DFT results

DFT-PBE predicts that the point defect Si<sub>Ga</sub> in AuGa intermetallic in Pnma (doped with 6.25% silicon) (remark: doubtful: the k-mesh, or the interpolation on it, may be too coarse) has a near-Fermi-level density of states (DOS, window half-width ≈ 0.4 eV) of 0.299 states/eV per atom.

DFT-PBEsol gives the point defect S<sub>N</sub> in tantalum molybdenum nitride TaMoN<sub>2</sub> in P-3m1 (1 in every 18 substituted) a near-Fermi-level density of states (DOS, window half-width ≈ 0.4 eV) of 0.397 states/eV per atom.

RPBE gives Ba2CuH6 in Cmce a near-Fermi-level density of states (DOS, window half-width ≈ 0.4 eV) of 0.172 states/eV per atom.

DFT (LDA) predicts that the point defect In<sub>Pd</sub> (site 1 of 2) in Ge4 Ni4 Pd3 Si1 in Fmm2 (1 in every 6 substituted) has a near-Fermi-level density of states (DOS, window half-width ≈ 0.4 eV) of 0.477 states/eV per atom.

DFT-PBE gives Ge5 Si5 Sn4 in P1 a near-Fermi-level density of states (DOS, window half-width ≈ 0.4 eV) of 0.043 states/eV per atom.

DFT-PBE gives the bismuth iron nickel sulfide Bi<sub>3</sub>FeNi<sub>2</sub>S<sub>8</sub> in R-3m (remark: doubtful) a near-Fermi-level density of states (DOS, window half-width ≈ 0.4 eV) of 0.681 states/eV per atom, a spin polarisation in the vicinity of the Fermi level of 17.65 %, a largest atomic spin magnetic moment of 3.065 μB and a mixing energy relative to Bi<sub>3</sub>Fe<sub>3</sub>S<sub>8</sub> and Bi<sub>3</sub>Ni<sub>3</sub>S<sub>8</sub> in the R-3m structure of -22.17 meV atom⁻¹.

DFT-r2SCAN gives the cobalt iridium nickel silicide CoIr<sub>2</sub>Ni<sub>5</sub>Si<sub>8</sub> in Pm a near-Fermi-level density of states (DOS, window half-width ≈ 0.4 eV) of 0.272 states/eV per atom.

DFT-PBEsol predicts that the niobium sulfide Nb<sub>3</sub>S<sub>4</sub> in P6<sub>3</sub>/m (remark: doubtful) has a near-Fermi-level density of states (DOS, window half-width ≈ 0.4 eV) of 0.389 states/eV per atom.

DFT-PBEsol predicts that the neutral point defect Ti<sub>Hf</sub> in ordered Hf<sub>0.5</sub>Ti<sub>0.5</sub>Si<sub>2</sub> in F222 (36-site supercell) has a near-Fermi-level density of states (DOS, window half-width ≈ 0.4 eV) of 0.346 states/eV per atom.

optB88-vdW gives Ag<sub>2</sub>Cu<sub>2</sub>ZnCd intermetallic in Imm2 a near-Fermi-level density of states (DOS, window half-width ≈ 0.4 eV) of 0.333 states/eV per atom.

DFT-PBE gives a neutral Sb vacancy in InAlNSb in P3m1 (36-atom cell) a near-Fermi-level density of states (DOS, window half-width ≈ 0.4 eV) of 0.198 states/eV per atom.

DFT-r2SCAN gives the neutral point defect H<sub>i</sub> in ordered Ta<sub>0.5</sub>Nb<sub>0.5</sub>Co<sub>3</sub> in P-6m2 (24-site supercell) a near-Fermi-level density of states (DOS, window half-width ≈ 0.4 eV) of 0.816 states/eV per atom.

DFT-PBEsol predicts that the point defect Mn<sub>Ti</sub> in tantalum titanium carbide Ta<sub>2</sub>TiC<sub>3</sub> in I4/mmm (1 in every 5 substituted) has a near-Fermi-level density of states (DOS, window half-width ≈ 0.4 eV) of 0.332 states/eV per atom, a spin polarisation in the vicinity of the Fermi level of -4.86 %, a net μ<sub>spin</sub> per cell of 1.708 μB and a largest atomic spin magnetic moment of 1.945 μB.

DFT (LDA) gives the point defect P<sub>C</sub> in C1 Ge1 Si2 in R3m (1 in every 7 substituted) a near-Fermi-level density of states (DOS, window half-width ≈ 0.4 eV) of 0.203 states/eV per atom.

DFT-PBEsol gives the point defect Ta<sub>Nb</sub> in F2 Nb1 S1 in P4/mmm (1 in every 8 substituted) a near-Fermi-level density of states (DOS, window half-width ≈ 0.4 eV) of 0.454 states/eV per atom.

DFT-r2SCAN gives the point defect Zr<sub>Nb</sub> in C1 N1 Nb1 Ta1 in R3m (1 in every 7 substituted) a near-Fermi-level density of states (DOS, window half-width ≈ 0.4 eV) of 0.288 states/eV per atom.

DFT-r2SCAN gives the platinum boride Pt<sub>2</sub>B in P6<sub>3</sub>/mmc a near-Fermi-level density of states (DOS, window half-width ≈ 0.4 eV) of 0.491 states/eV per atom.

DFT (LDA) gives P2 Te6 Ti1 V1 in C2 a near-Fermi-level density of states (DOS, window half-width ≈ 0.4 eV) of 0.660 states/eV per atom, a spin polarisation in the vicinity of the Fermi level of 26.24 % and a largest atomic spin magnetic moment of 1.788 μB.

r2SCAN+rVV10 gives the neutral point defect S<sub>i</sub> in titanium tin sulfide Ti<sub>3</sub>SnS<sub>8</sub> in P-3m1 (36-site supercell) (remark: doubtful: the average over energy may be far from the value at the Fermi level itself, and can even change the other way) a near-Fermi-level density of states (DOS, window half-width ≈ 0.4 eV) of 0.085 states/eV per atom.

DFT-PBEsol gives Sr2TiNbO6 in P4/mmm a near-Fermi-level density of states (DOS, window half-width ≈ 0.4 eV) of 0.199 states/eV per atom.

DFT-PBE predicts that layered LiTiO<sub>2</sub> has a near-Fermi-level density of states (DOS, window half-width ≈ 0.4 eV) of 0.405 states/eV per atom.

PW91 gives the point defect Zn<sub>Al</sub> in β-LiAl (doped with 6.25% zinc) (remark: doubtful) a near-Fermi-level density of states (DOS, window half-width ≈ 0.4 eV) of 0.144 states/eV per atom.

DFT-PBE predicts that ordered Zn<sub>0.75</sub>Cd<sub>0.25</sub>O in Pm-3m (remark: doubtful) has a near-Fermi-level density of states (DOS, window half-width ≈ 0.4 eV) of 0.032 states/eV per atom.

DFT-PBEsol gives the neutral point defect Va<sub>Ge</sub> (next to 4 Si) in ordered Si<sub>0.5</sub>Ge<sub>0.375</sub>Sn<sub>0.125</sub> in P3m1 (32-site supercell) a near-Fermi-level density of states (DOS, window half-width ≈ 0.4 eV) of 0.195 states/eV per atom.